First-principles data

According to DD-r2SCANH, Ruddlesden-Popper SnBa2O4 in I4/mmm has a calculated largest gap near EF of 5.543 eV and a calculated energy gap between occupied and unoccupied states of 5.543 eV. According to DFT-HSE06, Sc6IrO12 in R-3 has a calculated largest gap near EF of 2.784 eV and a calculated energy gap between occupied and unoccupied states of 2.065 eV.